COOH adsorbed on Ru(0001) precovered with 1.9 chd per nm² (1.59 nm² cell, chd: 1,3-cyclohexadiene) was studied in RPBE//rev-vdW-DF2 (remark: the same calculation in rev-vdW-DF2 missed its lab check on clean surfaces), where its E_form (ref. H2O(g), CH4(g), H2(g)) equals 2.05 eV.
Al(acac) on the Rh(100) surface (acac: acetylacetonate) was studied in RPBE//rev-vdW-DF2 (remark: the same calculation in rev-vdW-DF2 missed its lab check), where its formation energy relative to Al(s), CH4(g), H2O(g) and H2(g) equals 4.25 eV.